Calculated properties

Within r2SCAN, hexagonal intermetallic Ti5CuBi3 (space group P6_3/mcm) is found to have a bulk modulus of 113 GPa.